We ran r2SCAN meta-GGA on interstitial nitrogen in zinc blende BP (charge state +1) and found that its distance from N to B (the nearest B) is 1.41 Å, its stretching force constant between N and B (the nearest B) is 31.2 eV/Å², its distance from N to P (the 2 nearest P) is 1.70 Å and its stretching force constant between N and P (the 2 nearest P) is 15.2 eV/Å². When AlN (wurtzite), Ge content 18.8% of cation sites, compensating cation vacancies 6.25% of cation sites (zero pressure, one Al$_{36}$Ge$_9$N$_{48}$ SQS) is calculated with r²SCAN+rVV10, the mean Bader charge of Al is 2.50 e, the mean Bader charge of Ge is 2.09 e and the mean Bader charge of N is -2.27 e. We ran r²SCAN+SOC on Pd$_3$S (space group Cmcm, no. 63) (r2SCAN-relaxed structure, b < c < a) and found that its ballistic conductance per area (across the (111) plane) is 0.229 ×10¹⁵ S/m². We ran rev-vdW-DF2 on the H-transfer step from adsorbed COH to the Mo(111) surface, COH* → CO* + H* (remark: this method missed its lab check) and found that its activation barrier from the adsorbed reactant is 0.38 eV. We ran ωB97X-D3(BJ) on the gas-phase abstraction Al(CH3)2Cl + H → Al(CH2)(CH3)Cl + H2 and found that its activation entropy at 298 K and 1 bar (from separated reactants, doublet path) is -90.4 J/(mol K) and its zero-point contribution to the activation enthalpy (from separated reactants, doublet path) is -5.2 kJ/mol. When bis(ethylcyclopentadienyl)ruthenium adsorbed on a full inhibitor layer of diethyl sulfide (bound by Et2S → C4H9S* + ½ H2; 2.7 per nm²) on bare (111) face of copper (1.48 nm² supercell) is calculated with transition-state theory on r²SCAN+rVV10 (remark: not checked against measurements; with estimated vibrations), the Arrhenius activation energy of molecular desorption (250 °C) is 0.54 eV, the log10 of the prefactor of molecular desorption in s⁻¹ (250 °C) is 18.2, the log10 of the rate constant of molecular desorption in s⁻¹ (150 °C) is 11.8 and the log10 of the rate constant of molecular desorption in s⁻¹ (250 °C) is 13.0. When tricarbonyl(2,3-dimethylbutadiene)ruthenium adsorbed on amorphous Al$_2$O$_3$ with 7.2 OH/nm² (10 Pa gas pressure, 1.11 nm² cell) is calculated with transition-state theory on ωB97M-V//r²SCAN+rVV10 (remark: not checked against measurements; one patch of a glass that a learned potential made; the slab has a lower form), the log10 of the equilibrium fractional coverage by the intact molecule, ignoring reactions (250 °C) is -5.4. We ran B2GP-PLYP-D3(BJ)//ωB97X-D3(BJ) on the gas-phase dissociation Zn(OEt)2 → Zn(OEt) + OEt (remark: not checked against measurements; a structure keeps a stray imaginary mode) and found that its bond dissociation energy at 0 K is 3.57 eV. We ran optB88-vdW//r²SCAN+rVV10 on the reaction BuSH → C4H9S* + H* (by C-H scission; BuSH = butanethiol) on bare (111) face of rhodium (0.99 nm² supercell) (remark: r2SCAN+rVV10 missed its lab check on barriers; a lower path may exist; its electronic state is in doubt; r2SCAN+rVV10's magnetism here may be an artefact) and found that its activation barrier (from the adsorbed state) is 0.72 eV and its transition-state energy (relative to the separated reactants) is -0.90 eV. When the gas-phase dissociative electron attachment e⁻ + IrCp(NMe3) → Ir(NMe3)⁻ (as loosely held pieces) + Cp is calculated with B2GP-PLYP-D3(BJ)//ωB97X-D3(BJ) (remark: not checked against measurements), the thermochemical threshold energy at 0 K is 3.19 eV. When gaseous TaClBr3 (name: tribromochlorotantalum) is calculated with binary-encounter-Bethe (BEB) theory on Hartree-Fock orbitals with an ωB97M-V threshold (remark: not checked against measurements; Hartree-Fock's electronic state may differ from DFT's), the peak total electron-impact ionization cross section is 18.2 Å² and the electron energy at the peak of the ionization cross section is 66 eV. When the reaction Si-O + NH3 → Si-NH2 + H-O of one molecule with one Si-O bond in amorphous SiOₓ with x = 1.75 (modelled as Si40O70) (at one 1.61 Å bond picked as typical, with the attacked Si bonded to 4 O, and the leaving O to 2 Si at an angle of 142° to the bond) is calculated with rev-vdW-DF2 on r²SCAN+rVV10 geometries (remark: not checked against measurements; the glass is a bond-switching model; other bonds change too), the energy of the molecule beside the bond before it reacts (relative to the free gas and the empty glass) is -0.48 eV. We ran r²SCAN molecular dynamics on one impact of a neutral 25 eV He atom on single MoS$_2$ sheet (incident along the normal, aimed at a point 0.1 Å from the highest Mo atom, on a line that passes 1.77 Å from S at the top and 1.80 Å from S at the top, slab at 0 K) (remark: not checked against measurements; one trajectory, not a mean) and found that its kinetic energy of the reflected He is 21.33 eV, its share of its energy that the reflected He keeps is 85.3 %, its exit angle of the reflected He (from the normal) is 2 degrees and its scattering angle of the reflected He (from its incident direction) is 178 degrees. We ran rev-vdW-DF2 on the transition state for diffusion of O into the Si-terminated CoSi2(111) surface (the most weakly bound atom of an adsorbed layer of 4.0 O atoms/nm² (2 per cell), with the others left on the surface, between its most stable site on the surface and that up to 2.58 Å deep) (remark: a whole plane shifted sideways, so it may depend on the slab's size; the saddle leads to a state with another adatom moved) and found that its Bader charge of O is -1.55 e. When the gas-phase dissociation SiH2(OMe)⁺ → SiH(OMe) + H⁺ is calculated with ωB97M-V//ωB97X-D3(BJ) (remark: not checked against measurements), the dissociation energy at 0 K is 8.73 eV. We ran scalar-relativistic ωB97M-V on the nickel–gallium neutral-atom pair in isolation (lowest-energy state found, zero impact parameter, as a function of c.m. collision energy) (remark: not checked against measurements) and found that its distance of closest approach (at 1 eV) is 1.740 Å, its distance of closest approach (at 3 eV) is 1.623 Å, its distance of closest approach (at 10 eV) is 1.436 Å, its distance of closest approach (at 30 eV) is 1.229 Å, its distance of closest approach (at 100 eV) is 0.990 Å and its distance of closest approach (at 300 eV) is 0.771 Å. When gaseous TaMeCl (name: chloro(methyl)tantalum) is calculated with ωB97M-V//ωB97X-D3(BJ) (remark: the doublet is spin-contaminated, so the true gap may differ much; a ground state's spin is unsure), the electronic energy of the doublet relative to the quartet is -0.07 eV. We ran harmonic transition-state theory on optB88-vdW//rev-vdW-DF2 on the splitting of an adsorbed O$_2$ molecule into 2 O adatoms on O-precovered Ir(111), initial O coverage 5.8 nm⁻² (surface cell area 1.03 nm²) (remark: the same calculation in rev-vdW-DF2 missed its lab check on clean surfaces' barriers) and found that its log10 of the forward rate constant in s⁻¹ (200 °C) is 11.2, its log10 of the forward rate constant in s⁻¹ (300 °C) is 11.5, its log10 of the forward rate constant in s⁻¹ (400 °C) is 11.7 and its log10 of the backward rate constant in s⁻¹ (300 °C, per site at unit coverages) is -3.7. We ran HSE06 (relaxed in HSE06) on oxygen vacancy (V_O) in amorphous gallium zinc oxide with Ga:Zn = 1:2 (sample average) (remark: a learned potential made the glass; not checked against measurements) and found that its long-range migration barrier from the deepest site (charge +2) is 1.56 eV. We ran r2SCAN meta-GGA on C on In's site at the P core of the 30° Shockley partial in InP (space group F-43m) (Burgers vector 1/6⟨112⟩, line along ⟨110⟩, glide plane (111), core structure: glide set, with its core atoms paired along the line, one defect per 16.7 Å of line) (remark: this method missed its lab check in Si) and found that its binding energy to the dislocation (positive if they attract, Fermi level at mid-gap, charge 0 at the core and +1 in the bulk) is 1.01 eV, its binding energy to the dislocation (positive if they attract, charge +1) is 0.52 eV, its binding energy to the dislocation (positive if they attract, charge 0) is 1.22 eV and its binding energy to the dislocation (positive if they attract, charge -1) is 1.56 eV. When dissociation of adsorbed Ru(C$_6$H$_6$) into Ru* and C$_6$H$_6$* on Ru(0001) is calculated with harmonic transition-state theory on r²SCAN+rVV10//rev-vdW-DF2 (remark: the same calculation in rev-vdW-DF2 missed its lab check on barriers; DFT didn't follow the whole path), the log10 of the forward rate constant in s⁻¹ (200 °C) is 5.3, the log10 of the forward rate constant in s⁻¹ (300 °C) is 6.4, the log10 of the forward rate constant in s⁻¹ (400 °C) is 7.1 and the log10 of the backward rate constant in s⁻¹ (300 °C, per site at unit coverages) is 2.0. When CO elimination from gaseous Ir(CO)$_2$(NO)⁺ yielding Ir(CO)(NO)⁺ is calculated with ωB97M-V//ωB97X-D3(BJ) (remark: not checked against measurements), the dissociation energy at 0 K is 1.63 eV. When a C atom (in C9H24HfN3; bonded to 2 H, N and C; one of 3 alike) of the adsorbed product of the step N-H* + Hf(NEtMe)4 → N-Hf(NEtMe)3* + HNEtMe on NH$_2$- and NH-covered beta-phase Si$_3$N$_4$(0001) (6.0 and 6.0 per nm², respectively) (surface concentration Γ = 0.67 nm⁻²) is calculated with HSE06 ΔSCF on r²SCAN+rVV10 geometries (remark: not checked against measurements; the product may have lower forms), the core-level C 1s binding-energy shift (relative to C bonded to 2 H, N and C in gaseous Hf(NEtMe)4) is -1.41 eV. We ran r²SCAN on r²SCAN+rVV10 geometries on reacted HF (split into F (on Ga) and H (on N)) on bare GaN(10$\bar{1}$0) surface (surface concentration Γ = 1.01 nm⁻²) (remark: other products may be lower) and found that its shift of the vacuum level by the adsorbate (relative to the adsorbate-free surface) is 0.46 eV.